First-principles data

crystal; symmetry; functional; result
Ca2Mn2O2SeS; Cm; r²SCAN; "rms displacement u_rms of S along [100] at T = 298 K 0.106 Å; r.m.s. amplitude of vibration of sulfur parallel to the b axis at 298 K 0.091 Å; S c-axis RMS displacement at 298 K 0.097 Å"
Nb3CoS6; #182; r²SCAN; "Co c-axis RMS displacement at 298 K 0.076 Å; rms vibrational amplitude of cobalt in a direction perpendicular to c at 298 K 0.084 Å; Nb c-axis RMS displacement at 298 K 0.067 Å; rms vibrational amplitude of niobium in a direction perpendicular to c at 298 K 0.061 Å; S c-axis RMS displacement at 298 K 0.071 Å; rms vibrational amplitude of sulfur in a direction perpendicular to c at 298 K 0.070 Å"
AcLaO2Te; #107; r²SCAN; "Te c-axis RMS displacement at 298 K 0.102 Å; rms vibrational amplitude of tellurium in a direction perpendicular to c at 298 K 0.102 Å"
SrCo2(AsO4)2; P-1; r2SCAN+U; "rms displacement u_rms of As along [100] at T = 298 K 0.070 Å; r.m.s. amplitude of vibration of arsenic parallel to the b axis at 298 K 0.084 Å; As c-axis RMS displacement at 298 K 0.078 Å; rms displacement u_rms of O along [100] at T = 298 K 0.101 Å; r.m.s. amplitude of vibration of oxygen parallel to the b axis at 298 K 0.108 Å; O c-axis RMS displacement at 298 K 0.099 Å"
SnAlSbO6; #163; r²SCAN; "Al c-axis RMS displacement at 298 K 0.066 Å; rms vibrational amplitude of aluminum in a direction perpendicular to c at 298 K 0.054 Å; Sn c-axis RMS displacement at 298 K 0.049 Å; rms vibrational amplitude of tin in a direction perpendicular to c at 298 K 0.051 Å; Sb c-axis RMS displacement at 298 K 0.054 Å; rms vibrational amplitude of antimony in a direction perpendicular to c at 298 K 0.046 Å"
Sr3MgPdO6; R-3c; r²SCAN; "Sr c-axis RMS displacement at 298 K 0.075 Å; rms vibrational amplitude of strontium in a direction perpendicular to c at 298 K 0.072 Å; Mg c-axis RMS displacement at 298 K 0.069 Å; rms vibrational amplitude of magnesium in a direction perpendicular to c at 298 K 0.079 Å; Pd c-axis RMS displacement at 298 K 0.052 Å; rms vibrational amplitude of palladium in a direction perpendicular to c at 298 K 0.055 Å"
ScAgBaS3; #11; r²SCAN; "rms displacement u_rms of Sc along [100] at T = 298 K 0.095 Å; r.m.s. amplitude of vibration of scandium parallel to the b axis at 298 K 0.092 Å; Sc c-axis RMS displacement at 298 K 0.093 Å; rms displacement u_rms of S along [100] at T = 298 K 0.107 Å; r.m.s. amplitude of vibration of sulfur parallel to the b axis at 298 K 0.093 Å; S c-axis RMS displacement at 298 K 0.095 Å"
YBO3; #63; r²SCAN; "rms displacement u_rms of O along [100] at T = 298 K 0.071 Å; r.m.s. amplitude of vibration of oxygen parallel to the b axis at 298 K 0.071 Å; O c-axis RMS displacement at 298 K 0.067 Å"
RbCaCO3F; #189; r²SCAN; "O c-axis RMS displacement at 298 K 0.210 Å; rms vibrational amplitude of oxygen in a direction perpendicular to c at 298 K 0.109 Å; F c-axis RMS displacement at 298 K 0.090 Å; rms vibrational amplitude of fluorine in a direction perpendicular to c at 298 K 0.214 Å"
2H-PbI2; -; r2SCAN+rVV10; "Pb c-axis RMS displacement at 298 K 0.206 Å; rms vibrational amplitude of lead in a direction perpendicular to c at 298 K 0.162 Å; I c-axis RMS displacement at 298 K 0.172 Å; rms vibrational amplitude of iodine in a direction perpendicular to c at 298 K 0.179 Å"
Ba2GeO4; #62; r²SCAN; "rms displacement u_rms of O along [100] at T = 298 K 0.124 Å; r.m.s. amplitude of vibration of oxygen parallel to the b axis at 298 K 0.114 Å; O c-axis RMS displacement at 298 K 0.110 Å"
Lu2CoS2O14Te2; #2; r2SCAN+U; "rms displacement u_rms of O along [100] at T = 298 K 0.109 Å; r.m.s. amplitude of vibration of oxygen parallel to the b axis at 298 K 0.113 Å; O c-axis RMS displacement at 298 K 0.112 Å"